Computed values

1. orthorhombic Ga$_6$P$_3$As$_2$Sb (space group Pmm2, #25), neutral gallium monovacancy (site 3 of 6), 24 atoms per supercell: DFT-PBEsol calculated widest gap near the Fermi level 0.338 eV, calculated gap between filled and empty levels 0.000 eV